At the CCSD(T)//ωB97X-D3(BJ) level, the electron-attachment-induced fragmentation of vapor-phase ZrCl3(NCO) into ZrCl2(NCO)⁻ and neutral Cl (remark: not checked against measurements; a ground state's spin is unsure) shows an E_th (thermochemical, 0 K) of 3.48 eV.
According to CCSD(T)//ωB97X-D3(BJ), the gas-phase ion-pair formation e⁻ + BH(iPr)2 → B(iPr)2⁺ + H⁻ + e⁻ (remark: not checked against measurements) has an E_th (thermochemical, 0 K) of 9.46 eV.
According to PBE0-D3(BJ)//ωB97X-D3(BJ), the gas-phase dissociative electron attachment e⁻ + Cu(acac)(PMe3) → Cu(PMe3) + acac⁻ (acac: acetylacetonato) (remark: not checked against measurements) has an E_th (thermochemical, 0 K) of 1.55 eV.
At the ωB97M-V//ωB97X-D3(BJ) level, the gas-phase dissociative electron attachment e⁻ + MnCp(C2H4)(CO)2 → Mn(C2H4)(CO)2⁻ + Cp (remark: not checked against measurements; the double hybrid and the other functionals disagree; spin-contaminated) shows an E_th (thermochemical, 0 K) of 2.55 eV.
According to r2SCAN-D4//ωB97X-D3(BJ), the gas-phase dissociative electron attachment e⁻ + Mg(OH)(hfac) → Mg(hfac)⁻ + OH (hfac: hexafluoroacetylacetonato) (remark: not checked against measurements; a ground state's spin is unsure) has an E_th (thermochemical, 0 K) of 2.74 eV.
According to PBE0-D3(BJ)//ωB97X-D3(BJ), the gas-phase dissociative ionization e⁻ + Ni(NMe2) → Ni + NMe2⁺ (rearranged) + 2 e⁻ (remark: not checked against measurements; the double hybrid and the other functionals disagree) has an E_th (thermochemical, 0 K) of 7.97 eV.
According to ωB97M-V//ωB97X-D3(BJ), the gas-phase ion-pair formation e⁻ + Zr(OMe)4(PH3) → Zr(OMe)3(PH3)⁺ + OCH3⁻ + e⁻ (remark: not checked against measurements) has an E_th (thermochemical, 0 K) of 7.89 eV.
At the B2GP-PLYP-D3(BJ)//ωB97X-D3(BJ) level, the gas-phase dissociative electron attachment e⁻ + MgCp(tBu) → Mg(tBu)⁻ + Cp (remark: not checked against measurements) shows an E_th (thermochemical, 0 K) of 2.66 eV.